Computed values

According to DD-PBE0 on HSE06 geometries, an Ir-for-Si substitution (IrSi) in beta-silicon nitride (charge -2, spin 1/2, about C1 symmetry, nucleus: Si with 4 N at 1.66 to 1.78 Å, 2.78 Å from the atom with the most spin) (remark: the ground state is unsure; the isotropic part lacks core polarization) has an isotropic hyperfine constant a(²⁹Si) of 8.91 MHz and a ²⁹Si dipolar hyperfine coupling T (A∥ = a$_{iso}$ + 2T) of -1.73 MHz.
At the r²SCAN on HSE06 geometries level, the Mg–C complex ($\mathrm{Mg_{Si}}$–$\mathrm{C_{i}}$) in 4H-silicon carbide (P6$_{3}$mc) (4H polytype, charge -1, spin 1/2, on the quasi-cubic site of Si, about Cs symmetry, nucleus: Si with 5 C at 1.85 to 1.95 Å, 1.95 Å from the atom with the most spin) (remark: the isotropic part lacks core polarization) shows an isotropic hyperfine constant a(²⁹Si) of 32.5 MHz and a ²⁹Si dipolar hyperfine coupling T (A∥ = a$_{iso}$ + 2T) of -2.45 MHz.